unpassivated Ge(100) p(2×2) surface with buckled dimers, reaction H2S → SH* + H* (dissociative adsorption), A = 1.28 nm² per surface cell / transition-state theory on HSE06-D3(BJ)//r2SCAN+rVV10 (remark: r2SCAN+rVV10 missed its lab check on barriers) / log10 of the rate constant of crossing the barrier in s⁻¹ (from the adsorbed state, 100 °C) 8.9 / log10 of the rate constant of crossing the barrier in s⁻¹ (from the adsorbed state, 200 °C) 9.5 / log10 of the rate constant of crossing the barrier in s⁻¹ (from the adsorbed state, 300 °C) 9.9 / log10 of the rate constant of crossing the barrier in s⁻¹ (from the adsorbed state, 400 °C) 10.2
Mn substituting for Si at the coincidence interface of Si-terminated NiSi2(111) with O-terminated α-quartz SiO2(0001), substituting on the most open Si site, one solute atom per 0.88 nm², matched at 7:4 surface cells, rotated by 19.1°, SiO2 strained by 2.4% and 2.4% / r2SCAN (remark: not checked against measurements; an idealized interface, with no sites tried inside the SiO2; the partner has distorted) / segregation energy from a substitutional site in bulk NiSi2 (negative if bound) 1.01 eV
GaP(001) 2×2 surface under H coverage, neutral Be atom on Ga's site, one H per dimer, 1.18 nm² cell / r2SCAN+rVV10 (remark: this method missed its lab check; may include the trapping of the dopant's carrier) / segregation energy from the tenth atomic layer to the second atomic layer (negative if favourable) 0.09 eV / segregation energy from the tenth atomic layer to the fourth atomic layer (negative if favourable) -0.11 eV / segregation energy from the tenth atomic layer to the sixth atomic layer (negative if favourable) 0.03 eV / segregation energy from the tenth atomic layer to the eighth atomic layer (negative if favourable) -0.01 eV
ZB InP, O–H complex (O_P–H_i), charge +1, spin 1/2, about C3v symmetry, nucleus: In with 1 H at 2.42 Å and 3 P at 2.54 Å, 2.42 Å from the atom with the most spin / PBEsol on HSE06 geometries (remark: this charge is never the stable one) / net spin on the atom (in its Voronoi cell) 0.193 electrons
SiO2(101) surface (α-cristobalite) bearing 4.9 OH/nm² as single silanols, reaction O-Mn(EtCp)* + H2O → O-Mn(OH)* + EtCpH (co-reactant's ligand exchange; following O-H* + Mn(EtCp)2 → O-Mn(EtCp)* + EtCpH; the grafted Mn is bonded to one O and one OH of the surface), A = 1.63 nm² per surface cell / HSE06-D3(BJ)//r2SCAN+rVV10 (remark: not checked against measurements) / adsorption energy before reaction (negative if bound) -0.72 eV / reaction energy (from the separated reactants to the separated products) 0.19 eV / reaction energy (from the separated reactants to the adsorbed products, before desorption) -0.60 eV / desorption energy of the gaseous product 0.79 eV
ordered Ga0.25Al0.75P (P-43m, cubic), Al-site Ba (Ba_Al), chemically ordered alloy / r2SCAN with HSE06 band edges (remark: a further charge may be stable; this method missed its lab check) / highest stable charge 0.00 e / lowest stable charge -1 e
GaN(10-10) with NH2 and H coadsorbed one per site on all first-layer Ga and N atoms respectively, band of the N-H stretch of hydrogen-bonded NH2 bonded to Ga (one mode per cell) at the reacting site after the step N-H* + SiMe3(NMe2) → N-SiMe3* + HNMe2, in-plane cell area of 1.0 nm² / PBEsol (remark: not checked against measurements; another conformer than in r2SCAN+rVV10; the product may have lower forms) / infrared intensity (per cell, field normal to the surface) 0.1 km/mol
Co_Cu in Cu(111) (site depth 4.1 Å) / rev-vdW-DF2 (remark: its moment differs between functionals, so its structure may too) / change in the slab's magnetic moment 0.9 μB
the reaction CH3C(CH2)NCH2* → CH3C(CH2)NCH* + H* on Ni/Si-terminated NiSi(010) (axes b < a < c) / RPBE//rev-vdW-DF2 (remark: not checked against measurements) / reaction energy (each species adsorbed separately) 0.69 eV
isolated Zr adatom at a close-packed step edge of Rh(100) / PBEsol (remark: the same calculation in r2SCAN+rVV10 missed its lab check on metal adatoms) / adsorption energy at the step's foot, from the free atom (negative if bound) -9.313 eV
MoN (Pnma, orthorhombic), vacancy-mediated migration of Be, on the Mo site, paired with a V_Mo, axes b < c < a, rich limits from the pure elements or spontaneous vacancy formation, competing phases ignored / optB86b-vdW on r2SCAN geometries (remark: the same calculation in r2SCAN missed its lab check; the perfect host can distort, which makes this less sure; a structure wasn't relaxed in its final electronic state; diffusion in real samples may be far faster) / activation energy of diffusion with equilibrium vacancies (Mo-rich) 3.15 eV / activation energy of diffusion with equilibrium vacancies (N-rich) 2.08 eV
ZrSiO4 (I41/amd, tetragonal), Al–P complex (Al_Si–P_Si), charge +1, spin 1/2, about Cs symmetry, nucleus: P with 4 O at 1.54 Å, part of the defect, 5.24 Å from the atom with the most spin / HSE06 (remark: the isotropic part lacks core polarization) / principal ³¹P hyperfine value (smallest in size) -0.25 MHz / principal ³¹P hyperfine value (middle in size) -0.28 MHz / principal ³¹P hyperfine value (largest in size) 0.37 MHz
alpha-Al2O3 (R-3c), Hf on Al's site next to a vacancy of O, charge 0, spin 1/2, about C1 symmetry, nucleus: Al with 5 O at 1.81 to 2.02 Å, 2.69 Å from the atom with the most spin / HSE06 (remark: the isotropic part lacks core polarization) / isotropic ²⁷Al hyperfine coupling a 193 MHz / axial ²⁷Al hyperfine coupling b (A∥ = a + 2b) 14.9 MHz
amorphous In-Ga-Zn oxide (In:Ga:Zn = 1:2:1), Ga atom (neighbours O at 1.91, 1.92, 1.94 and 2.02 Å; H at 1.60 Å; nearest metal Ga at 2.93 Å; 1.6 Å from the defect) at an O vacancy holding one H (charge -1; as H on metal; the missing O was bonded to 1 In and 2 Ga; nearest metals Ga at 1.7 Å, Ga at 2.1 Å, Ga at 2.5 Å, In at 3.2 Å and In at 3.4 Å) / r2SCAN (remark: not checked against measurements; a learned potential made the glass; metals trap two of the electrons, and in HSE06 such forms are almost never as stable as charge +1; includes a lasting rearrangement of the glass; without the cell's charged background, about 0.2 eV higher per unit of positive charge; with the core hole its sign may differ) / initial-state Ga 1s binding-energy shift (relative to its element's mean in the defect-free film) -0.18 eV / initial-state Ga 1s binding-energy shift (relative to the same atom without the defect) -0.11 eV
otherwise clean InN(10-10) surface, reaction NH3(g) + H* → NH2* + H2(g) (exchange with a surface group; the molecule's H atom bonds to the surface group's H atom, and the rest of the molecule stays on the surface) at a surface In atom, A = 1.61 nm² per surface cell / transition-state theory on rev-vdW-DF2//r2SCAN+rVV10 (remark: not checked against measurements; a lower path may exist) / log10 of the rate of crossing the barrier in s⁻¹ (from the gas at 1 Torr, per free site, 400 °C) 1.2 / log10 of the rate of crossing the barrier in s⁻¹ (from the gas at 1 Torr, per free site, 550 °C) 1.6 / log10 of the rate of crossing the barrier in s⁻¹ (from the gas at 1 Torr, per free site, 700 °C) 1.9 / log10 of the rate constant of crossing the barrier in s⁻¹ (from the adsorbed state, 400 °C) 2.2 / log10 of the rate constant of crossing the barrier in s⁻¹ (from the adsorbed state, 550 °C) 4.3 / log10 of the rate constant of crossing the barrier in s⁻¹ (from the adsorbed state, 700 °C) 5.8
fcc Ni, Re–vacancy pair moving on the Ni sublattice, path: the lowest for long-range travel / PBEsol / migration barrier 1.74 eV
decomposition of adsorbed cyclo[C(CH3)(SiH)CHCHCHCH] into the adsorbates cyclo[C(CH3)(Si)CHCHCHCH] and H on ScSi(010) terminated by Sc and Si (unit cell with c < a < b) / RPBE//rev-vdW-DF2 / activation barrier from the adsorbed reactant 0.45 eV
wurtzite AlN (P63mc, hexagonal), Ga–Sc complex (Ga_Al–Sc_Al), charge 0, atom: N with 2 Al at 1.87 Å, 1 Ga at 1.93 Å and 1 Sc at 2.07 Å, 1.9 Å from the defect / r2SCAN / Bader charge of N (ground state) -2.07 e / change in the Bader charge of N (from the perfect crystal) 0.34 e
outward S diffusion at NiSi2(111) (Si-terminated), 2.0 at./nm² of S, subsurface-to-surface migration between the most stable sites, starting depth up to 2.58 Å / rev-vdW-DF2 + harmonic transition-state theory (remark: not checked against measurements; a host atom moved far off its site; metastable, as a structure with a displaced host atom lies lower; the saddle leads to a state with a displaced host atom) / log10 of the rate constant in s⁻¹ (200 °C) 12.1 / log10 of the rate constant in s⁻¹ (300 °C) 12.3 / log10 of the rate constant in s⁻¹ (400 °C) 12.4
alpha-Ti (P63/mmc), Ni on Ti's site next to a vacancy of Ti, in the lowest form on its migration path / r2SCAN (remark: a rival form or path lies close; the same calculation in PBEsol missed its lab check) / relaxation volume -13.9 Å³
gas-phase ion-pair formation e⁻ + GeH2(NMe2)2 → GeH2(NMe2)⁻ + NMe2⁺ (rearranged) + e⁻ / ωB97M-V//ωB97X-D3(BJ) (remark: not checked against measurements) / thermochemical threshold energy at 0 K 7.17 eV
Co (Fm-3m, cubic), P interstitial (P_i), ferromagnetic, p(P2) = 1 bar, assuming no compound formation / RPBE (remark: not checked against measurements) / log10 of the solubility in P atoms per host atom (100 °C) -14.0 / log10 of the solubility in P atoms per host atom (400 °C) -9.6 / log10 of the solubility in P atoms per host atom (800 °C) -7.5
elementary step MoOCl4* → MoCl4* + O* on CO-covered Mo(321) with 7.2 preadsorbed CO per nm², in-plane cell area 1.11 nm² / harmonic transition-state theory on rev-vdW-DF2 (remark: this method missed its lab check on clean surfaces' barriers; the saddle has no imaginary mode on a rigid slab; the layer rearranges into a higher form than its reference, and a lower one may exist; any barrier to entering the layer is left out; may be too fast, as any rise to the separated fragments isn't counted; further bonds break past the saddle) / log10 of the reaction probability per collision from the gas (300 °C, if the layer doesn't block it) 0.0
non-crystalline Ga-Zn oxide of metal composition Ga:Zn = 5:1, Ga atom (bonded to 4 O; 3.61 Å from the defect) at an O vacancy (charge 0; the missing O was bonded to 1 Ga and 2 Zn; nearest metals Ga at 1.5 Å, Zn at 1.6 Å, Zn at 2.5 Å, Ga at 3.2 Å and Ga at 3.5 Å) / HSE06 on r2SCAN geometries (remark: such values missed their lab check; a learned potential made the glass; the sign means little, as η is near 1) / quadrupole coupling C_Q of ⁷¹Ga 14.9 MHz